[GW (G0W0@r2SCAN)] In2 Mg1 Se2 Te2 (space group C2, no. 5): calculated E_g^dir = 2.31 eV, quasiparticle weight at the valence band maximum = 0.77, CBM quasiparticle weight Z = 0.79, calculated band gap in the presence of spin-orbit coupling = 2.17 eV, calculated lowest direct energy gap with spin–orbit effects = 2.17 eV